4H-SiC (P63mc), Ca on Si's site, on the 2a site with 4 C neighbours at a mean 1.88 Å | DD-RSH-CAM | free-to-bound emission linewidth at room temperature (hole capture in charge state -2): 0.41 eV
ferroelectric orthorhombic hafnia, interstitial Cu atom (Cu_i) | DD-RSH-CAM (remark: a lower state may be missing; the carriers may be the host's own; this method missed its lab check on levels) | emission bandwidth at room temperature for electron capture by a center of charge +2: 0.77 eV
wurtzite aluminum nitride (P63mc), Al-site Mg (Mg_Al) | DD-RSH-CAM (remark: this method missed its lab check on levels) | emission bandwidth at room temperature for electron capture by a center of charge 0: 0.65 eV
corundum-type gallium(III) oxide, interstitial W atom (W_i) | DFT-HSE06 (remark: a lower state may be missing; an unsure finite-size correction; this method missed its lab check on levels) | emission bandwidth at room temperature for electron capture by a center of charge +6: 0.72 eV
cubic BAs (F-43m), Co on B's site | DFT-HSE06 (remark: this method missed its lab check on levels) | emission bandwidth at room temperature for electron capture by a center of charge 0: 0.23 eV
HfZrO4 (P-1), Au on Zr's site, an ordered alloy | DD-RSH-CAM | free-to-bound emission linewidth at room temperature (hole capture in charge state -2): 0.77 eV
indium gallium zinc oxide (R3m), Ga-site Fe (Fe_Ga) | DFT-HSE06 (remark: this method missed its lab check on levels) | emission bandwidth at room temperature for electron capture by a center of charge +1: 0.71 eV
carbon (Fd-3m), substitutional S (S_C) | DFT-HSE06 | emission bandwidth at room temperature for electron capture by a center of charge +2: 0.47 eV
PZT 50/50 (R3m), Zr-site Nb (Nb_Zr) | DFT-HSE06 (remark: a charge may not be stable; this method missed its lab check on levels) | free-to-bound emission linewidth at room temperature (hole capture in charge state 0): 0.64 eV
alpha-arsenic selenide, Se-site Sb (Sb_Se), occupying 4e with 2 As neighbours at an average 2.45 Å | DD-RSH-CAM (remark: this method missed its lab check on levels) | free-to-bound emission linewidth at room temperature (hole capture in charge state -1): 0.21 eV
CuAu-ordered Ga0.5Al0.5As (P-4m2), Al-site Cr (Cr_Al), ordered alloy | DFT-HSE06 (remark: this method missed its lab check on levels) | emission bandwidth at room temperature for electron capture by a center of charge 0: 0.24 eV
2H-tungsten diselenide, Se-site H (H_Se) | DFT-HSE06 (remark: this method missed its lab check on levels) | free-to-bound emission linewidth at room temperature (hole capture in charge state -1): 0.17 eV
m-zirconium dioxide, O-site N (N_O), Wyckoff position 4e, coordinated by 3 Zr and 1 O at an average distance of 2.21 Å | DFT-HSE06 (remark: a charge may not be stable; not checked against measurements) | emission bandwidth at room temperature for electron capture by a center of charge 0: 0.70 eV
Al7BN8 (Cm), Al-site Sb (Sb_Al), ordered compound, not a random alloy, Wyckoff site 4b, 4 × N at d_avg = 1.90 Å | DD-RSH-CAM (remark: a charge may not be stable) | free-to-bound emission linewidth at room temperature (hole capture in charge state +1): 0.80 eV
cristobalite-like GeSe2 (I-42d), H on Se's site | DFT-HSE06 (remark: a charge may not be stable; this method missed its lab check on levels) | emission bandwidth at room temperature for electron capture by a center of charge 0: 0.42 eV
cubic dysprosia, interstitial Mo atom (Mo_i) | DFT-HSE06 (remark: a lower state may be missing; this method missed its lab check on levels) | free-to-bound emission linewidth at room temperature (hole capture in charge state +2): 0.60 eV
zinc-blende aluminum arsenide (F-43m), interstitial Si atom (Si_i) | DD-RSH-CAM (remark: a lower state may be missing; a charge may not be stable; this method missed its lab check on levels) | free-to-bound emission linewidth at room temperature (hole capture in charge state +1): 0.34 eV
alpha-aluminum oxide (R-3c), Al-site B (B_Al) | DD-RSH-CAM | emission bandwidth at room temperature for electron capture by a center of charge +1: 0.90 eV
rutile GeO2 (P42/mnm), Mo on Ge's site | DFT-HSE06 | free-to-bound emission linewidth at room temperature (hole capture in charge state 0): 0.67 eV
ferroelectric LiNbO3 (R3c), interstitial Ni | DFT-HSE06 (remark: a lower state may be missing; a charge may not be stable; this method missed its lab check on levels) | emission bandwidth at room temperature for electron capture by a center of charge +3: 0.78 eV
wurtzite cadmium sulphide, Cd-site Cu (Cu_Cd) | DFT-HSE06 (remark: a charge may not be stable; a lower state may be missing; this method missed its lab check on levels) | emission bandwidth at room temperature for electron capture by a center of charge 0: 0.29 eV
wurtzite gallium(III) nitride (P63mc), interstitial O atom (O_i) | DFT-HSE06 (remark: a lower state may be missing; this method missed its lab check on levels) | emission bandwidth at room temperature for electron capture by a center of charge +1: 0.67 eV
rutile titania (P42/mnm), Ti-site P (P_Ti) | DD-RSH-CAM (remark: this method missed its lab check on levels) | free-to-bound emission linewidth at room temperature (hole capture in charge state 0): 0.70 eV
ordered Ga0.125Al0.875N (Cm), Al-site C (C_Al), ordered compound, not a random alloy, Wyckoff site 4b, 4 × N at d_avg = 1.89 Å | DFT-HSE06 (remark: this method missed its lab check on levels) | free-to-bound emission linewidth at room temperature (hole capture in charge state 0): 0.76 eV
B-tantala, Ta-site Cr (Cr_Ta) | DD-RSH-CAM (remark: this method missed its lab check on levels) | emission bandwidth at room temperature for electron capture by a center of charge -1: 0.82 eV
bixbyite scandia, Sc-site Ti (Ti_Sc), site 8a, first coordination shell 6 × O, average site–O distance 2.12 Å | DD-RSH-CAM (remark: this method missed its lab check on levels) | free-to-bound emission linewidth at room temperature (hole capture in charge state 0): 0.78 eV
normal spinel magnesium aluminum oxide, O-site C (C_O) | DFT-HSE06 | free-to-bound emission linewidth at room temperature (hole capture in charge state -1): 0.77 eV
zinc-blende aluminium phosphide (F-43m), Al-site As (As_Al) | DD-RSH-CAM | emission bandwidth at room temperature for electron capture by a center of charge +2: 0.31 eV
rhombohedral LAO (R-3c), Al-site Ru (Ru_Al) | DFT-HSE06 | emission bandwidth at room temperature for electron capture by a center of charge +1: 0.69 eV
GeAsSe (Pnna), Se-site B (B_Se) | DD-RSH-CAM | free-to-bound emission linewidth at room temperature (hole capture in charge state -1): 0.25 eV
cubic boron nitride, N-site As (As_N) | DFT-HSE06 | emission bandwidth at room temperature for electron capture by a center of charge +1: 0.76 eV
sinoite (disilicon dinitride oxide), Si-site Al (Al_Si) | DFT-HSE06 (remark: a lower state may be missing; not checked against measurements) | emission bandwidth at room temperature for electron capture by a center of charge 0: 0.77 eV